First-principles data

According to r2SCAN+rVV10 with HSE06 band edges, the BaMg2As2 (10-11)/Te2SO7 (010) heterointerface has a valence offset (film less substrate) of 4.19 eV and a conduction offset (film less substrate) of 0.937 eV.

At the r2SCAN+rVV10 with HSE06 band edges level, the TlSe (211)/monoclinic Ga2O3 (100) heterointerface shows a valence offset (film less substrate) of 3.13 eV and a conduction offset (film less substrate) of -0.513 eV.

At the r2SCAN+rVV10 with HSE06 band edges level, the KH (100)/tetragonal PbTiO3 (100) heterointerface shows a valence offset (film less substrate) of -0.411 eV and a conduction offset (film less substrate) of 1.24 eV.

At the r2SCAN+rVV10 with HSE06 band edges level, the HfSe3 (10-1)/YOF (0001) heterointerface shows a valence offset (film less substrate) of 3.04 eV and a conduction offset (film less substrate) of -2.79 eV.

According to r2SCAN+rVV10 with HSE06 band edges, P63mc AlN(11-20) on P-3m1 SrMg2N2(10-11), fit 3 has a valence offset (film less substrate) of -1.18 eV and a conduction offset (film less substrate) of 1.52 eV.

According to r2SCAN+rVV10 with HSE06 band edges, Fm-3m Li2O(111) on Fd-3m Si(100) has a valence offset (film less substrate) of -3.71 eV and a conduction offset (film less substrate) of 1.84 eV.

According to r2SCAN+rVV10 with HSE06 band edges, R-3m CuAlO2(01-12) on I4/mmm Ba2ZrO4(001) has a valence offset (film less substrate) of 1.45 eV and a conduction offset (film less substrate) of 0.335 eV.

At the r2SCAN+rVV10 with HSE06 band edges level, the AgCl (100)/Ge (100) heterointerface, fit 4 shows a valence offset (film less substrate) of -1.43 eV and a conduction offset (film less substrate) of 0.254 eV.

At the r2SCAN+rVV10 with HSE06 band edges level, Pna21 ZnSiN2(100) on Pm-3m Ca3BiN(100) shows a valence offset (film less substrate) of -3.87 eV and a conduction offset (film less substrate) of 0.304 eV.

According to r2SCAN+rVV10 with HSE06 band edges, the SnS2 (0001)/Bi2Al4O9 (010) heterointerface has a valence offset (film less substrate) of -0.876 eV and a conduction offset (film less substrate) of -2.45 eV.

According to r2SCAN+rVV10 with HSE06 band edges, Pnma Sr2Ge(001) on Pnma NaMgF3(010) has a valence offset (film less substrate) of 7.39 eV and a conduction offset (film less substrate) of -1.44 eV.

At the r2SCAN+rVV10 with HSE06 band edges level, Fm-3m Ar(100) on Pm-3m ScF3(100) shows a valence offset (film less substrate) of 0.657 eV and a conduction offset (film less substrate) of 2.28 eV.

At the r2SCAN+rVV10 with HSE06 band edges level, the orthorhombic BaTiO3 (100)/CdSnP2 (100) heterointerface shows a valence offset (film less substrate) of -2.49 eV and a conduction offset (film less substrate) of -0.170 eV.

According to r2SCAN+rVV10 with HSE06 band edges, Fd-3m Si(110) on Pbcn CaNb2O6(010) has a valence offset (film less substrate) of 4.47 eV and a conduction offset (film less substrate) of 0.299 eV.

At the r2SCAN+rVV10 with HSE06 band edges level, the Mg4Nb2O9 (0001)/Na2Te (111) heterointerface shows a valence offset (film less substrate) of -2.10 eV and a conduction offset (film less substrate) of 0.429 eV.

According to r2SCAN+rVV10 with HSE06 band edges, the NaBr (100)/AlN (10-10) heterointerface has a valence offset (film less substrate) of -1.05 eV and a conduction offset (film less substrate) of -1.36 eV.

At the r2SCAN+rVV10 with HSE06 band edges level, the La2O2Se (0001)/LaSeF (0001) heterointerface, fit 3 shows a valence offset (film less substrate) of 0.772 eV and a conduction offset (film less substrate) of 1.59 eV.

According to r2SCAN+rVV10 with HSE06 band edges, the TeO2 (100)/InBO3 (10-14) heterointerface has a valence offset (film less substrate) of 0.735 eV and a conduction offset (film less substrate) of 0.101 eV.

At the r2SCAN+rVV10 with HSE06 band edges level, the ZnSe (110)/PaOBr3 (001) heterointerface shows a valence offset (film less substrate) of 1.75 eV and a conduction offset (film less substrate) of 1.28 eV.

At the r2SCAN+rVV10 with HSE06 band edges level, the PrCuS2 (001)/BAs (110) heterointerface (remark: 4f levels left out) shows a valence offset (film less substrate) of -0.388 eV and a conduction offset (film less substrate) of -0.0850 eV.

At the r2SCAN+rVV10 with HSE06 band edges level, the Pb2ZrTiO6 (100) [perovskite (110)]/LaScO3 (100) heterointerface shows a valence offset (film less substrate) of 0.668 eV.

In the lab, the interface of Si with ZrO2 shows a valence band offset of 3.15 eV (Si's edge is the higher, film, XPS) and a conduction band offset of 1.76 eV (ZrO2's edge is the higher, film, XPS). At the r2SCAN+rVV10 with HSE06 band edges level, the cubic ZrO2 (110)/Si (100) heterointerface shows a valence offset (film less substrate) of -3.96 eV and a conduction offset (film less substrate) of -0.0765 eV.

At the r2SCAN+rVV10 with HSE06 band edges level, P-3m1 CaCd2As2(0001) on P63/mmc MoS2(0001) shows a valence offset (film less substrate) of 1.05 eV and a conduction offset (film less substrate) of 0.506 eV.

According to r2SCAN+rVV10 with HSE06 band edges, the Sr2Sn (101)/Sr4P2O (001) heterointerface has a valence offset (film less substrate) of 1.32 eV and a conduction offset (film less substrate) of -0.0620 eV.

At the r2SCAN+rVV10 with HSE06 band edges level, Fm-3m PbS(111) on Cmc21 K2S3(110) shows a valence offset (film less substrate) of 0.579 eV and a conduction offset (film less substrate) of -1.34 eV.

According to r2SCAN+rVV10 with HSE06 band edges, the SrMg2Bi2 (0001)/SnS2 (0001) heterointerface has a valence offset (film less substrate) of 2.53 eV and a conduction offset (film less substrate) of 0.813 eV.

At the r2SCAN+rVV10 with HSE06 band edges level, the AlInN2 (100) [wurtzite (11-20)]/InGaAs2 (112) [zincblende (110)] heterointerface shows a valence offset (film less substrate) of -1.35 eV and a conduction offset (film less substrate) of 0.606 eV.

At the r2SCAN+rVV10 with HSE06 band edges level, the cubic ZnS (110)/RuSi (110) heterointerface shows a valence offset (film less substrate) of -1.98 eV and a conduction offset (film less substrate) of 0.730 eV.

According to r2SCAN+rVV10 with HSE06 band edges, the CuCl (110)/InP (110) heterointerface has a valence offset (film less substrate) of 0.352 eV and a conduction offset (film less substrate) of 1.33 eV.

According to r2SCAN+rVV10 with HSE06 band edges, the tetragonal ZrO2 (100)/SiO2 (100) [P41212] heterointerface, fit 2 has a valence offset (film less substrate) of -0.167 eV and a conduction offset (film less substrate) of -2.03 eV.

At the r2SCAN+rVV10 with HSE06 band edges level, the AlF3 (11-20)/Ge (110) heterointerface, fit 2 shows a valence offset (film less substrate) of -7.53 eV and a conduction offset (film less substrate) of 2.54 eV.

At the r2SCAN+rVV10 with HSE06 band edges level, F-43m ZnS(111)B on P-3m1 Er2O2Se(0001), fit 2 (remark: 4f levels left out) shows a valence offset (film less substrate) of -1.56 eV and a conduction offset (film less substrate) of -1.13 eV.